DFT results

| Crystal | Space group | Theory | Remark | Mixing enthalpy with respect to Imm2 Al₅P₂As₃ and Imm2 Ga₅P₂As₃ [meV atom⁻¹] |
|---|---|---|---|---|
| Al2Ga3P2As3 | Cm | r2SCAN+D3(BJ) | doubtful: it includes the strain energy of another functional's geometry | 0.109 |